[PW91] Nb₄CS₃ in P3m1: electronic density of states near the Fermi level (within about 0.4 eV) = 0.653 states/eV per atom
[LDA (VWN)] RuCoNi₂Si₈ in Cmmm, under biaxial strain of +1.5% in the (001) plane: electronic density of states near the Fermi level (within about 0.4 eV) = 0.283 states/eV per atom
[PBEsol] NbMo₇N₈ in P3m1, uniaxial [0001] strain of -1%: electronic density of states near the Fermi level (within about 0.4 eV) = 0.427 states/eV per atom, energy difference ΔE with respect to the unstrained lattice = 1.996 meV/atom, σ_uniaxial (tensile > 0) = -6.489 GPa
[PBE] RuIr₂NbO₈ in Cmmm: electronic density of states near the Fermi level (within about 0.4 eV) = 0.396 states/eV per atom
[rev-vdW-DF2] Pb₁₁Si in P1 (remark: doubtful): electronic density of states near the Fermi level (within about 0.4 eV) = 0.438 states/eV per atom
[PBE] Co₂Al₁₃Zn in Amm2: electronic density of states near the Fermi level (within about 0.4 eV) = 0.508 states/eV per atom
[PBE] HfWN2 in P-6: electronic density of states near the Fermi level (within about 0.4 eV) = 0.160 states/eV per atom
[rev-vdW-DF2] HfZrTa₂Se₈ in P2/m, biaxially strained by +4.5% in the (001) plane, cell otherwise fixed: electronic density of states near the Fermi level (within about 0.4 eV) = 0.502 states/eV per atom, energy difference ΔE with respect to the unstrained lattice = 40.22 meV/atom, avg. in-plane stress (+ = tension) = 5.630 GPa
[RPBE] HfTiOs₂As₂ in Amm2 (remark: doubtful: the average over energy may be far from the value at the Fermi level itself, and can even change the other way): electronic density of states near the Fermi level (within about 0.4 eV) = 0.555 states/eV per atom
[r2SCAN+rVV10] Ta₈Nb₂Ge₅ in C2/m (remark: doubtful: the cells may differ in a second way, such as a distortion that only some of them made, so their differences needn't come from the stated change): electronic density of states near the Fermi level (within about 0.4 eV) = 0.428 states/eV per atom
[PBEsol] SnSi₂CGe₂ in P3m1, uniaxial [0001] strain of -2% (remark: doubtful): electronic density of states near the Fermi level (within about 0.4 eV) = 0.132 states/eV per atom
[r2SCAN+SOC] B₄N₃P in C2/m: electronic density of states near the Fermi level (within about 0.4 eV) = 0.070 states/eV per atom